Bi3SnPt2 (space group Pm, monoclinic) was studied in r2SCAN+rVV10, where its principal component of the electric field gradient at the tin site equals -12.5 ×10²¹ V/m² and its EFG asymmetry (Sn) equals 0.78.
Within r2SCAN+U, CrBiAsO6 (space group C2, monoclinic) is found to have a principal component of the electric field gradient at the bismuth site of -14.0 ×10²¹ V/m², an EFG asymmetry (Bi) of 0.02, a Bi quadrupolar coupling magnitude of 143 MHz, a position of the highest-frequency peak in the bismuth NQR spectrum of 23.8 MHz, a principal component of the electric field gradient at the chromium site of -6.79 ×10²¹ V/m² and an EFG asymmetry (Cr) of 0.07.
Within r²SCAN, CoMn2Sb (space group Imm2, orthorhombic) is found to have a principal component of the electric field gradient at the cobalt site of 1.80 ×10²¹ V/m², an EFG asymmetry (Co) of 0.16, a Co quadrupolar coupling magnitude of 18.3 MHz, a position of the highest-frequency peak in the cobalt NQR spectrum of 3.91 MHz, a principal component of the electric field gradient at the antimony site of 10.4 ×10²¹ V/m² and an EFG asymmetry (Sb) of 0.08.
MoV6 (space group C2/m, monoclinic) was studied in r²SCAN, where its principal component of the electric field gradient at the molybdenum site equals 2.04 ×10²¹ V/m², its EFG asymmetry (Mo) equals 0.46, its Mo quadrupolar coupling magnitude equals 1.08 MHz and its position of the highest-frequency peak in the molybdenum NQR spectrum equals 0.313 MHz.
Y4SiTe2S (space group P2/m, monoclinic) was studied in r2SCAN+rVV10, where its principal component of the electric field gradient at the silicon site equals 0.25 ×10²¹ V/m², its EFG asymmetry (Si) equals 0.84, its principal component of the electric field gradient at the sulfur site equals -0.85 ×10²¹ V/m², its EFG asymmetry (S) equals 0.79, its S quadrupolar coupling magnitude equals 1.43 MHz and its position of the highest-frequency peak in the sulfur NQR spectrum equals 0.785 MHz.
Mg4NiBi (space group Immm) was studied in r²SCAN, where its principal component of the electric field gradient at the nickel site equals 2.55 ×10²¹ V/m², its EFG asymmetry (Ni) equals 0.01, its Ni quadrupolar coupling magnitude equals 10.0 MHz, its position of the highest-frequency peak in the nickel NQR spectrum equals 5.00 MHz, its principal component of the electric field gradient at the bismuth site equals 27.1 ×10²¹ V/m² and its EFG asymmetry (Bi) equals 0.48.
C10H10BaO8S2 (space group C2/c, monoclinic) was studied in r2SCAN+rVV10, where its principal component of the electric field gradient at the barium site equals 4.83 ×10²¹ V/m², its EFG asymmetry (Ba) equals 0.34, its Ba quadrupolar coupling magnitude equals 27.6 MHz, its position of the highest-frequency peak in the barium NQR spectrum equals 14.0 MHz, its principal component of the electric field gradient at the sulfur site equals -1.49 ×10²¹ V/m² and its EFG asymmetry (S) equals 0.55.
Within r²SCAN, GaInZn2Zr2 (space group P-6m2, hexagonal) is found to have a principal component of the electric field gradient at the zirconium site of -11.1 ×10²¹ V/m², an EFG asymmetry (Zr) of 0.00, a Zr quadrupolar coupling magnitude of 47.4 MHz, a position of the highest-frequency peak in the zirconium NQR spectrum of 14.2 MHz, a principal component of the electric field gradient at the indium site of 7.91 ×10²¹ V/m² and an EFG asymmetry (In) of 0.00.
Pt6Ba2BP (space group R-3m, rhombohedral) was studied in r²SCAN, where its principal component of the electric field gradient at the barium site equals -6.73 ×10²¹ V/m², its EFG asymmetry (Ba) equals 0.00, its Ba quadrupolar coupling magnitude equals 38.4 MHz, its position of the highest-frequency peak in the barium NQR spectrum equals 19.2 MHz, its principal component of the electric field gradient at the boron site equals 0.71 ×10²¹ V/m² and its EFG asymmetry (B) equals 0.00.
NbCu3Te2S2 (space group Cmm2, orthorhombic) was studied in r²SCAN, where its principal component of the electric field gradient at the niobium site equals 2.11 ×10²¹ V/m², its EFG asymmetry (Nb) equals 0.35, its Nb quadrupolar coupling magnitude equals 16.3 MHz, its position of the highest-frequency peak in the niobium NQR spectrum equals 2.69 MHz, its principal component of the electric field gradient at the tellurium site equals -8.58 ×10²¹ V/m² and its EFG asymmetry (Te) equals 0.31.
Within r²SCAN, Zr2Sn (space group P4/nmm) is found to have a principal component of the electric field gradient at the tin site of -3.63 ×10²¹ V/m² and an EFG asymmetry (Sn) of 0.19.
Within r2SCAN+rVV10, AuCs6I2Br3 (space group C2/m, monoclinic) is found to have a principal component of the electric field gradient at the iodine site of -0.95 ×10²¹ V/m², an EFG asymmetry (I) of 0.98, an I quadrupolar coupling magnitude of 15.9 MHz and a position of the highest-frequency peak in the iodine NQR spectrum of 4.22 MHz.
Within r2SCAN+U+rVV10, V2FrCl8 (space group C2/m, monoclinic) is found to have a principal component of the electric field gradient at the francium site of 3.19 ×10²¹ V/m², an EFG asymmetry (Fr) of 0.95, a principal component of the electric field gradient at the vanadium site of 3.74 ×10²¹ V/m², an EFG asymmetry (V) of 0.13, a V quadrupolar coupling magnitude of 4.70 MHz and a position of the highest-frequency peak in the vanadium NQR spectrum of 1.01 MHz.
Within r²SCAN, PtMgBa (space group P4/nmm, tetragonal) is found to have a principal component of the electric field gradient at the barium site of 1.34 ×10²¹ V/m², an EFG asymmetry (Ba) of 0.00, a Ba quadrupolar coupling magnitude of 7.63 MHz, a position of the highest-frequency peak in the barium NQR spectrum of 3.81 MHz, a principal component of the electric field gradient at the magnesium site of 0.53 ×10²¹ V/m² and an EFG asymmetry (Mg) of 0.00.
Within r²SCAN, AuZn3Ga (space group P21) is found to have a principal component of the electric field gradient at the gallium site of 5.64 ×10²¹ V/m², an EFG asymmetry (Ga) of 0.92, a Ga quadrupolar coupling magnitude of 23.3 MHz and a position of the highest-frequency peak in the gallium NQR spectrum of 13.2 MHz.
Within r²SCAN, SnLi5As3 (space group C2/c, monoclinic) is found to have a principal component of the electric field gradient at the tin site of -13.5 ×10²¹ V/m² and an EFG asymmetry (Sn) of 0.89.
Within r2SCAN+rVV10, SnY6Te3S2 (space group C2/m, monoclinic) is found to have a principal component of the electric field gradient at the sulfur site of 0.35 ×10²¹ V/m², an EFG asymmetry (S) of 0.45, a S quadrupolar coupling magnitude of 0.595 MHz and a position of the highest-frequency peak in the sulfur NQR spectrum of 0.308 MHz.
RhGaCuO4 (space group Imma, orthorhombic) was studied in r2SCAN+U, where its principal component of the electric field gradient at the copper site equals -22.1 ×10²¹ V/m², its EFG asymmetry (Cu) equals 0.17, its Cu quadrupolar coupling magnitude equals 118 MHz, its position of the highest-frequency peak in the copper NQR spectrum equals 59.1 MHz, its principal component of the electric field gradient at the gallium site equals 3.67 ×10²¹ V/m² and its EFG asymmetry (Ga) equals 0.45.
Within r²SCAN, AuNb2Ta6 (space group C2/m, monoclinic) is found to have a principal component of the electric field gradient at the niobium site of 7.27 ×10²¹ V/m², an EFG asymmetry (Nb) of 0.40, a Nb quadrupolar coupling magnitude of 56.2 MHz and a position of the highest-frequency peak in the niobium NQR spectrum of 9.25 MHz.
Within r²SCAN, GaCo2SrN (space group Cmcm, orthorhombic) is found to have a principal component of the electric field gradient at the nitrogen site of -1.50 ×10²¹ V/m², an EFG asymmetry (N) of 0.69, a N quadrupolar coupling magnitude of 0.740 MHz and a position of the highest-frequency peak in the nitrogen NQR spectrum of 0.683 MHz.
Within r2SCAN+rVV10, C10H13NO5 (space group P-1, triclinic) is found to have a principal component of the electric field gradient at the nitrogen site of 2.54 ×10²¹ V/m², an EFG asymmetry (N) of 0.86, a N quadrupolar coupling magnitude of 1.26 MHz and a position of the highest-frequency peak in the nitrogen NQR spectrum of 1.21 MHz.
TiSc5P6 (space group C2/m, monoclinic) was studied in r²SCAN, where its principal component of the electric field gradient at the titanium site equals 0.13 ×10²¹ V/m², its EFG asymmetry (Ti) equals 0.24, its Ti quadrupolar coupling magnitude equals 0.793 MHz and its position of the highest-frequency peak in the titanium NQR spectrum equals 0.169 MHz.
Within r2SCAN+rVV10, CaTlK2Br5 (space group Cmc2_1, orthorhombic) is found to have a principal component of the electric field gradient at the thallium site of -15.0 ×10²¹ V/m², an EFG asymmetry (Tl) of 0.22, a principal component of the electric field gradient at the calcium site of 0.99 ×10²¹ V/m², an EFG asymmetry (Ca) of 0.75, a Ca quadrupolar coupling magnitude of 0.976 MHz and a position of the highest-frequency peak in the calcium NQR spectrum of 0.197 MHz.
MoCrTlF6 (space group C2/c, monoclinic) was studied in r2SCAN+U, where its principal component of the electric field gradient at the thallium site equals -8.54 ×10²¹ V/m², its EFG asymmetry (Tl) equals 0.17, its principal component of the electric field gradient at the chromium site equals -7.23 ×10²¹ V/m², its EFG asymmetry (Cr) equals 0.24, its Cr quadrupolar coupling magnitude equals 26.2 MHz and its position of the highest-frequency peak in the chromium NQR spectrum equals 13.2 MHz.